Calculated properties

With HSE06 on r²SCAN geometries, we obtain for an O atom (bonded to 2 In and 2 Zn; 3.85 Å from the defect) at interstitial H (charge -1; as a hydroxyl; nearest metals Ga at 2.3 Å, Zn at 2.4 Å, Zn at 2.5 Å, Ga at 2.6 Å and In at 2.8 Å) in amorphous InGaZnO_x (In/Ga/Zn molar ratio 1/1/2) (remark: such values missed their lab check; a learned potential made the glass; metals trap two of the electrons, and in HSE06 such forms are almost never as stable as charge +1; includes a lasting rearrangement of the glass) a ¹⁷O NMR quadrupolar coupling parameter C_Q of -2.28 MHz.